Computed values

When a Ge dangling bond (backed by two O and one Ge) with added Cl near the interface of GeO2 on Ge(001) (model 2) (1.2 Å deep in a-GeO2, measured from interface 1) is calculated with hybrid DFT (HSE06) (remark: one site in one model; the site was built around H, so may be tight; a lower structure may be missing; not checked against measurements), the binding energy (positive if bound) relative to a free Cl atom (charge 0 before and after) is 3.26 eV, the binding energy (positive if bound) relative to a free Cl atom (Fermi level at the VBM of Ge) is 2.64 eV, the binding energy (positive if bound) relative to a free Cl atom (Fermi level at mid-gap of Ge) is 2.97 eV and the binding energy (positive if bound) relative to a free Cl atom (Fermi level at the CBM of Ge) is 2.97 eV.
When an O vacancy with added Cl near the interface of amorphous SiO2 on amorphous InGaZnO4 (5.6 Å into the amorphous SiO2 from interface 1) is calculated with DFT (r2SCAN) (remark: one site in one model; a lower state of another sort isn't counted; not checked against measurements), the binding energy (positive if bound) relative to a free Cl atom (Fermi level at the VBM of amorphous InGaZnO4) is 2.42 eV, the binding energy (positive if bound) relative to a free Cl atom (Fermi level at mid-gap of amorphous InGaZnO4) is 3.18 eV and the binding energy (positive if bound) relative to a free Cl atom (Fermi level at the CBM of amorphous InGaZnO4) is 3.93 eV.
We ran HISS on a Si dangling bond with C, C, N back bonds plus an extra Cl, near the interface of nitrided SiO2 and 4H-SiC(11-20) (site 0.7 Å into 4H-SiC from slab interface 1) (remark: one site in one model; the site was built around H, so may be tight; a lower structure may be missing; includes a wider rearrangement of the stack; not checked against measurements) and found that its binding energy (positive if bound) relative to a free Cl atom (charge 0 before and after) is 4.85 eV, its binding energy (positive if bound) relative to a free Cl atom (Fermi level at the VBM of 4H-SiC) is 3.21 eV, its binding energy (positive if bound) relative to a free Cl atom (Fermi level at mid-gap of 4H-SiC) is 4.85 eV and its binding energy (positive if bound) relative to a free Cl atom (Fermi level at the CBM of 4H-SiC) is 4.40 eV.
When a Ga dangling bond (backed by three N) with added Cl near the interface of SiO2 on the polar faces of GaN (0.6 Å into the GaN from interface 1, the Ga face, (0001), of GaN against SiO2) is calculated with HISS (remark: one site in one model; the site was built around H, so may be tight; a lower structure may be missing; the passivant doesn't stay bonded at the defect; the defect moves or rebonds away from this site; not checked against measurements), the binding energy (positive if bound) relative to a free Cl atom (charge 0 before and after) is 3.88 eV, the binding energy (positive if bound) relative to a free Cl atom (charge -1 before and after) is 4.02 eV, the binding energy (positive if bound) relative to a free Cl atom (Fermi level at mid-gap of GaN) is 2.50 eV and the binding energy (positive if bound) relative to a free Cl atom (Fermi level at the CBM of GaN) is 3.89 eV.
When an O vacancy with extra Cl near the Si3N4/SiO2 interface (0.2 Å deep in a-Si3N4, measured from interface 1) is calculated with DFT (r2SCAN) (remark: one site in one model; the carrier is trapped on other atoms nearby; the defect moves or rebonds away from this site; not checked against measurements), the binding energy (positive if bound) relative to a free Cl atom (charge -1 before and after) is 3.44 eV and the binding energy (positive if bound) relative to a free Cl atom (Fermi level at the CBM of amorphous Si3N4) is 3.44 eV.
When V_O with added Cl near the a-Al2O3/a-SiO2 interface (1.2 Å deep in a-Al2O3, measured from interface 1) is calculated with DFT (r2SCAN) (remark: one site in one model; a nearby site is lower; a lower state of another sort isn't counted; includes a wider rearrangement of the stack; a lower structure may be missing; not checked against measurements), the binding energy (positive if bound) relative to a free Cl atom (Fermi level at the VBM of amorphous Al2O3) is 1.23 eV and the binding energy (positive if bound) relative to a free Cl atom (Fermi level at mid-gap of amorphous Al2O3) is 3.41 eV.